DFT results

Calculations on IrPdGeSi (space group Pm) (+1.2% biaxial strain in the (100) plane) with LDA yield a distance from Pd to its farthest first-shell neighbor of 3.014 angstrom and a strain perpendicular to the (100) plane of -0.842 %.
Calculations on Zn₄PdPt₃ (space group Pmm2, orthorhombic) (biaxial ε∥ = +1.5%, (001) plane) with PBEsol yield a distance from Pd to its farthest first-shell neighbor of 2.791 angstrom and a strain perpendicular to the (001) plane of -2.158 %.